DFT results

Cd3S2Te4Zn3 (Pm)
functional: r2SCAN
formation energy per atom: -0.60 eV/atom

Sr2Cu2TiSe5 (C2/m)
functional: r2SCAN
formation energy per atom: -1.35 eV/atom

LuNiZn4 (F-43m)
functional: PET-OMat-S (machine-learned potential)
formation energy per atom: -0.20 eV/atom

Hg2Sn2Sr (P2_1/m)
functional: r²SCAN+SOC
formation energy per atom: -0.39 eV/atom